DFT results

Crystal, Space group, System, Functional, Remark, Result
PdCuZn2, #225, -, AM05, -, density of states within about 0.2 eV of the Fermi level 0.303 states/eV per atom; mean Fermi velocity 11.27 10⁵ m/s
Ag2AuTlTiO4, P-42m, -, r2SCAN meta-GGA, -, lowest optical phonon at the zone centre (negative if imaginary) -111.8 cm⁻¹
SbSe2S3F, P1, -, PET-MAD-S 1.6+D3(BJ) (machine-learned potential), -, formation energy -0.5 eV per atom
Mg4BiSbAs2O12, #38, -, mBEEF, -, mean electron effective mass 0.86 electron masses
Zr2Ti3VO2, Imm2, -3.6% uniaxial strain along [010], HSE06 hybrid DFT, without LO-TO splitting, highest zone-center phonon frequency 566 cm⁻¹
Hf3ZrCN3, #107, lattice parameters set to Hf3TiCN3 values, DFT (PBEsol), -, theoretical band gap 0.0 eV
In2HfCl2Br4, C2/m, -, r2SCAN meta-GGA, -, lattice constant a 12.46 Å; lattice constant b 7.473 Å; lattice constant c 7.617 Å; density 4.691 g/cm³; mean distance to the nearest neighbour 2.717 Å; β of the conventional cell 127.1 °
Ba2CuO3, #71, -, HSE06 hybrid DFT, -, volume 17 Å³ per atom
MgAuZn2Se4, #121, +1.2% (001) biaxial strain, HSE06 hybrid DFT, -, volume 25 Å³ per atom
Pb2HfO4, #135, -, MACE-MPA-0 (machine-learned potential), -, formation energy -2.3 eV per atom
ZrCo2P2, P-3m1, +2% uniaxial strain along [11-20], r2SCAN meta-GGA, -, mean transverse strain -0.607 %
PtZn2, #164, -, AM05, -, density of states within about 0.2 eV of the Fermi level 0.411 states/eV per atom; mean Fermi velocity 7.994 10⁵ m/s